When the (11-20) surface of Zr4InSiC2 (P-6m2) (5.0 Å film) is calculated with HSE06 (remark: doubtful: it includes the strain energy of another functional's geometry), the surface energy is 2.1 J/m². When the Au3Ag8 (100) surface (C2/m) (d_slab = 4.4 Å) is calculated with EAM (force field), the surface energy is 1.1 J/m². When the CsCl-type LaTl (110) surface (Pm-3m) (d_slab = 11.1 Å) is calculated with PET-OMAD-S (machine-learned potential), the surface energy is 0.6 J/m². When the (010) surface of Rb2In2As2O (C2/m) (10.7 Å film) is calculated with HSE06, the surface energy is 0.5 J/m². When the (100) surface of Y3Cu2 (Cmmm) (6.6 Å film) is calculated with PET-OMAD-S (machine-learned potential), the surface energy is 1.1 J/m². When the Ga2I3 (100) surface (P21/c) (d_slab = 12.8 Å) is calculated with BEEF-vdW (remark: doubtful: it includes the strain energy of another functional's geometry), the surface energy is 0.1 J/m². When the MgZnIn (11-20) surface (P-6m2) (d_slab = 9.3 Å) is calculated with PET-OMat-S (machine-learned potential), the surface energy is 0.5 J/m². We ran HSE06 on the Ag2Te2S (010) surface (C2/m) (d_slab = 4.2 Å) (remark: doubtful: it includes the strain energy of another functional's geometry) and found that its surface energy is 0.2 J/m². When the (100) surface of InAlSe2 (I4/mcm) (4.1 Å film) is calculated with HSE06 (remark: doubtful: it includes the strain energy of another functional's geometry), the surface energy is 0.2 J/m². We ran optPBE-vdW on the Pt2NiCu3 (001) surface (I41/amd) (d_slab = 5.5 Å) (remark: doubtful: it includes the strain energy of another functional's geometry) and found that its surface energy is 1.7 J/m². We ran PBEsol on the neodymium oxysulphide (11-20) surface (P-3m1) (d_slab = 3.9 Å) and found that its surface energy is 0.9 J/m². We ran PET-MAD-S 1.6 (machine-learned potential) on the (101) surface of V3B2 (P4/mbm) (6.6 Å film) and found that its surface energy is 4.1 J/m². We ran HSE12 on the Nb4Mo (110) surface (I4/m) (d_slab = 5.1 Å) (remark: doubtful: it includes the strain energy of another functional's geometry) and found that its surface energy is 2.8 J/m². When the Ti4InSbN2 (11-20) surface (P-6m2) (d_slab = 6.3 Å) is calculated with HSE06 (remark: doubtful: it includes the strain energy of another functional's geometry), the surface energy is 1.5 J/m². We ran PET-OMat-S (machine-learned potential) on the (110) surface of HfTe4 (P4/mcc) (9.2 Å film) and found that its surface energy is 0.1 J/m². When the (010) surface of SrCaO4 (C2/m) (4.7 Å film) is calculated with vdW-DF3-opt1 (remark: doubtful: it includes the strain energy of another functional's geometry), the surface energy is 0.8 J/m². We ran PBEsol on the V2NAs (11-20) surface (P63/mmc) (d_slab = 7.6 Å) and found that its surface energy is 1.8 J/m². We ran vdW-DF-cx on the Sc2RhPd (110) surface (P4/mmm) (d_slab = 6.8 Å) (remark: doubtful: it includes the strain energy of another functional's geometry) and found that its surface energy is 1.7 J/m². When the MnCoNi2 (100) surface (I4/mmm) (d_slab = 6.9 Å) is calculated with PET-OMat-S (machine-learned potential), the surface energy is 2.3 J/m². When the D022 niobium trialuminide (100) surface (d_slab = 7.6 Å) is calculated with SevenNet-0 (machine-learned potential), the surface energy is 1.5 J/m². We ran PBEsol on the MnFe2F8 (110) surface (I-42m) (d_slab = 10.0 Å) (remark: not the ground state) and found that its surface energy is 0.3 J/m². When the Sc4SbTe3 (100) surface (I4/mmm) (d_slab = 11.6 Å) is calculated with r²SCAN, the surface energy is 0.4 J/m². When the HfCo6Ga5 (010) surface (Cmmm) (d_slab = 12.2 Å) is calculated with PBEsol, the surface energy is 1.7 J/m². When the (10-10) surface of Y3CuAl3Si2 (P-62m) (17.8 Å film) is calculated with MS-B86bl (remark: doubtful: it includes the strain energy of another functional's geometry), the surface energy is 1.2 J/m².